Simulation summary

* ordered Zr1.5Hf0.5N (space group Amm2, no. 38), on the lattice of Zr3TiN2: DFT (r2SCAN) calculated energy band gap 0.00 eV
* Ni6In2N (space group Fm-3m, no. 225): DFT (PBEsol) softest optical mode frequency at q = 0 (negative if unstable) 96.06 cm-1, λ 0.156, electron mean free path at room temperature 10.75 nm
* AgAu (space group Pmma), on the lattice of PdAu: DFT (r2SCAN) (remark: without LO-TO splitting) maximum zone-center phonon frequency (no LO-TO splitting) 190 cm-1
* ScCoC2 (space group Amm2, no. 38): DFT (PBEsol) (remark: without LO-TO splitting) maximum zone-center phonon frequency (no LO-TO splitting) 1360 cm-1
* CoNiCu (space group Imm2, no. 44): DFT (r2SCAN) lattice parameter a 2.468 Å, cell length b 3.592 Å, cell parameter along the c axis 7.392 Å, calculated density 9.184 g/cm3, average nearest-neighbor distance 2.451 Å
* ordered AlP0.75Sb0.25 (space group Amm2, no. 38): DFT (PBEsol) (remark: without LO-TO splitting) maximum zone-center phonon frequency (no LO-TO splitting) 427 cm-1
* rock salt indium arsenide, +2% biaxial strain in the (001) plane: GFN1-xTB (tight binding) softest optical mode frequency at q = 0 (negative if unstable) 177.3 cm-1
* Fr2Na3I2Br3 (space group C2/m, no. 12): DFT (PBEsol) electron band mass 0.30 m0